Computed values

According to r²SCAN+rVV10, CsRb₂AsBr₆ [P2₁/c, No. 14] has an E_above_hull of 68 meV per atom, an E_coh of 2.82 eV per atom and a density of 3.80 g/cc.